{"compound": "α-aluminum(III) oxide", "system": "In atom occupying an Al lattice site, zero net charge", "method": "HSE", "smallest eigenvalue of the on-site force-constant matrix of In [eV/Å²]": 20.9, "on-site IFC of In (intermediate axis) [eV/Å²]": 30.9, "maximum principal value of the onsite force-constant tensor Φ_ii of the indium atom [eV/Å²]": 30.9}
{"compound": "beta-trisilicon tetranitride", "system": "In atom occupying a Si lattice site, -3 charge state, In relaxes to an interstitial-like position next to the vacated site", "method": "HSE", "remark": "its small supercell probably lowers the symmetry", "smallest eigenvalue of the on-site force-constant matrix of In [eV/Å²]": 7.1, "on-site IFC of In (intermediate axis) [eV/Å²]": 9.0, "maximum principal value of the onsite force-constant tensor Φ_ii of the indium atom [eV/Å²]": 18.8}